DFT results

* tetragonal BaMgGe (P4/nmm), holes: HSE06 + SOC thermoelectric power at 900 K and a carrier density of 1e+18 cm⁻³ 32 μV K⁻¹, thermoelectric power at 900 K and a carrier density of 1e+19 cm⁻³ 33 μV K⁻¹, thermoelectric power at 900 K and a carrier density of 1e+20 cm⁻³ 42 μV K⁻¹, thermoelectric power at 900 K and a carrier density of 1e+21 cm⁻³ 46 μV K⁻¹
* monoclinic La4N2Se3 (C2/c), holes: HSE06 + SOC thermoelectric power at 900 K and a carrier density of 1e+18 cm⁻³ 776 μV K⁻¹, thermoelectric power at 900 K and a carrier density of 1e+19 cm⁻³ 578 μV K⁻¹, thermoelectric power at 900 K and a carrier density of 1e+20 cm⁻³ 380 μV K⁻¹, thermoelectric power at 900 K and a carrier density of 1e+21 cm⁻³ 185 μV K⁻¹